First-principles data

Q: What does r²SCAN+rVV10 with HSE06 band edges give for WS2/MoxW1−xTe2 (x = 0.25) bilayer (remark: this method failed a lab check: barrier for holes)?
A: The barrier height for holes going from Mo0.25W0.75Te2 to WS2 is 0.995 eV.

Q: What does r²SCAN+rVV10 with HSE06 band edges give for WTeSe/WTe2 bilayer (remark: this method failed a lab check: barrier for holes)?
A: The barrier height for holes going from WTe2 to WTeSe is 0.628 eV.

Task: estimate the r²SCAN+rVV10 with HSE06 band edges result for MoTe2/GeH bilayer (remark: this method failed a lab check: barrier for holes).
Answer: barrier height for holes going from GeH to MoTe2 -0.030 eV

Q: What does r²SCAN+rVV10 with HSE06 band edges give for MoSe2/PtSe2 bilayer (remark: this method failed a lab check: barrier for holes)?
A: The barrier height for holes going from PtSe2 to MoSe2 is -0.194 eV.

Q: What does r²SCAN+rVV10 with HSE06 band edges give for Mo0.5W0.5Te2 on MoS2 (remark: this method failed a lab check: barrier for holes)?
A: The barrier height for holes going from MoS2 to Mo0.5W0.5Te2 is -1.258 eV.